First-principles data

Q: What does GGA-PBEsol give for Cs2KMoBrF5 (I4mm) (+1.5% biaxial strain in the (001) plane) (remark: without LO-TO splitting)?
A: The top optical phonon is 473 cm-1.

Q: What does HSE give for ZrTiSi (P4/nmm)?
A: The density of states within about 0.4 eV of the Fermi level is 0.610 states/eV per atom.

Task: estimate the GGA-PBEsol result for Hf5ScRu4Ga2 (I4/mmm).
Answer: density of states within about 0.4 eV of the Fermi level 0.492 states/eV per atom, shear modulus (Hill average) 70.65 GPa, Young's modulus (Hill average) 185.7 GPa, highest zone-centre vibration of the computed cell 264.5 cm⁻¹, energy of mixing from Sc3Ru2Ga and Hf3Ru2Ga in the P4/mmm structure -14.10 meV/atom and Poisson's ratio (Hill average) 0.314

Task: estimate the r²SCAN result for vanadium disilicide (VSi2) (Fddd) (-1.5% biaxial strain in the (100) plane) (remark: without LO-TO splitting).
Answer: top optical phonon 505 cm-1

Q: What does SOGGA give for HfPtS2 (R-3m)?
A: The density of states within about 0.2 eV of the Fermi level is 0.624 states/eV per atom and the mean Fermi velocity is 4.238 10⁵ m/s.

Q: What does r2SCAN+D4 give for In2B3N5 (I-4m2)?
A: The energy of formation is -0.29 eV/atom.

Task: estimate the SevenNet-0 (machine-learned potential) result for Tl2LiYI6 (Fm-3m).
Answer: energy of formation -1.16 eV/atom

Task: estimate the rVV10 result for ordered P2Se0.5S0.5 (P-1) (remark: doubtful: the gap is so narrow that the bands may be inverted).
Answer: mean electron mass 0.35 m_e